Calculated properties

Compound; Space group; Functional; Average volume per atom [Å³/atom]
C15 Laves phase CeRh2; -; r²SCAN; 18
orthorhombic PdCr2O6; Pnnm; r²SCAN; 10
monoclinic SiBr2Cl2; P2_1/c; rev-vdW-DF2; 31
rhombohedral Sr3In(BO3)3; R-3; r²SCAN; 12